Computed values

TaI5* + AlH3* → AlH3I* + TaI4* on Al3Ta(110) (Al termination) by rev-vdW-DF2 (remark: further bonds break past the saddle) => breaking Ta-I bond distance at the TS 3.45 Å, I-Al bond length in the transition state (forming bond) 3.12 Å, imaginary frequency of the transition state (magnitude, rigid slab) 59 cm-1, transition-state net Bader charge of the adsorbate -2.65 e, change in forward activation energy on including zero-point energy -0.05 eV